First-principles data

crystal, space group, case, theory, result
La(NO3)3, P2_1/c, -, r2SCAN+rVV10, repeat distance per layer in the bulk 10.97 Å; closest atomic contact between neighboring layers 2.91 Å
ZnV3O8, P1, "(1 -1 0) face, O termination above O and Zn, from the bulk band edges", r²SCAN, IP 6.30 eV
GexTi1−xO2 (x = 0.738), P4_2/mnm, configurationally random alloy, r²SCAN, mean atomic volume 9.6 A^3/atom
LaCuTeS, P2_1/c, F on the Te site, HSE, transition level ε(0/1+) measured from the VBM 1.05 eV; transition level ε(0/1+) measured down from the CBM 0.01 eV
Sr2ZnN2, I4/mmm, "Zn antisite on the Sr site, Δμ at the growth limit of lowest defect ΔH_f", r2SCAN with HSE06 band edges, formation energy for E_F in the middle of the band gap 2.39 eV
Bi(BF4)3, P63/m, interstitial H, r2SCAN with HSE06 band edges, unpaired-spin count for q = +1 0.00; unpaired-spin count for q = 0 1; unpaired-spin count for q = -1 0.00
SrY2O4, Cmcm, "interstitial H, in the growth that favours it most", r2SCAN with HSE06 band edges, formation energy for E_F in the middle of the band gap 0.22 eV
ZnSn2O5, Cmcm, Li on the Zn site, r2SCAN with HSE06 band edges, unpaired-spin count for q = +1 0.00; unpaired-spin count for q = 0 1; unpaired-spin count for q = -1 0.00
Ba3Y2WO9, P-3m1, "(10-10) face, a half layer of O termination above BaY", r²SCAN, "O surface-atom displacement along the outward normal, referenced to the slab center 0.33 Å"
Sr3Al2Bi4, C2/c, "(1 0 0) face, a half layer of Sr termination above Bi, from the bulk band edges", HSE, IP 2.17 eV
CeNi2, Fd-3m, "neutral missing Ni atom, Ni-rich limit", r²SCAN, unrelaxed formation energy E_f 1.83 eV; net moment change 0.0 μ_B
SrMnSbF, P4/nmm, "neutral missing F atom, F-rich limit", r²SCAN, ΔE_f 6.51 eV
ThNI (thorium nitride iodide), P4/nmm, -, r2SCAN+rVV10, monolayer electron affinity 3.08 eV; vertical distance between the top and bottom atoms of a layer 6.27 Å; layer strain upon isolation from the bulk -0.2 %; repeat distance per layer in the bulk 9.27 Å; closest atomic contact between neighboring layers 4.21 Å
In2Te5 (diindium pentatelluride), C2/m, -, HSE, theoretical single-layer band gap 1.79 eV
sapphire (alumina), -, Zr–N defect pair (Zr_Al–N_O), HSE, transition level ε(1+/2+) measured from the VBM 1.10 eV; transition level ε(1+/2+) measured down from the CBM 7.01 eV; transition level ε(0/1+) measured from the VBM 2.12 eV; transition level ε(0/1+) measured down from the CBM 5.99 eV; transition level ε(1−/0) measured from the VBM 6.91 eV; transition level ε(1−/0) measured down from the CBM 1.20 eV
Na3NiH5, Cmcm, "(1 1 0) face, H termination above Na, from the bulk band edges", r²SCAN, IP 3.69 eV
Sr4Ti3IrO12, P4/m, "(1 1 0) face, Sr4O4 termination above 2 O, from the bulk band edges", r²SCAN, IP 2.74 eV
SrFe2OS2, Pmmn, "(0 2 1) face, S termination above FeO, S and Fe", r²SCAN, local magnetic moment of the topmost Fe atoms 2.85 μ_B
BaZnAsF, P4/nmm, interstitial H, r2SCAN with HSE06 band edges, transition level ε(0/1+) measured from the VBM 0.99 eV; transition level ε(0/1+) measured down from the CBM 0.01 eV
GaCrTeO6, P42nm, "(100) surface, ending in 3 O over GaCrTe", r2SCAN+U, "O surface-atom displacement along the outward normal, referenced to the slab center 0.10 Å"
In2F3, C2/m, "(1 0 0) face, In termination above F", r²SCAN, scalar surface stress ½ Tr f (positive if tensile) 0.2 N/m
tetragonal barium titanate, P4mm, "(1 1 0) face, a half layer of O termination above BaTiO", r²SCAN, scalar surface stress ½ Tr f (positive if tensile) -0.4 N/m
LaNb7O12, P2_1/c, "missing Nb atom, Wyckoff position 4e (0.16, 0.13, 0.62), at the chemical potential limit most favorable to the defect", r2SCAN with HSE06 band edges, formation energy E_f of the defect with charge -1 for a Fermi level at the top of the valence band 3.14 eV; formation energy E_f of the defect with charge -2 for a Fermi level at the top of the valence band 3.98 eV; formation energy E_f of the defect with charge -3 for a Fermi level at the top of the valence band 5.00 eV
Sr3In2P4, Pnnm, "La on Sr's site, site 2a at 0 0 0, in the growth that favours it most", r2SCAN+rVV10 with HSE06 band edges, formation energy for E_F in the middle of the band gap 0.16 eV